Simulation summary

- zinc-blende HgSe, temperature: 300: a constant relaxation time in PBEsol with spin-orbit coupling thermopower of the undoped material at 300 K -31 μV/K
- CsLiCd2Bi2 (P-3m1), temperature: 300: a constant relaxation time in r²SCAN with spin-orbit coupling thermopower of the undoped material at 300 K -48 μV/K
- CeLi4Si2 (R-3m), temperature: 300: a constant relaxation time in r²SCAN with spin-orbit coupling thermopower of the undoped material at 300 K 413 μV/K
- Bi2Cd2LiK (P-3m1), temperature: 300: a constant relaxation time in r²SCAN with spin-orbit coupling thermopower of the undoped material at 300 K -48 μV/K